rev-vdW-DF2+SOC gives NbSnS2Se2 [P-3m1, No. 164] a density of states within about 0.2 eV of the Fermi level of 0.379 states/eV per atom.
DFT (r2SCAN) gives Al3S4 [P-43m, No. 215] a density of 2.463 g/cm³, a mean distance to the nearest neighbour of 2.281 Å, a lattice constant a of 5.205 Å and a shortest distance from Al to another atom of 2.281 Å.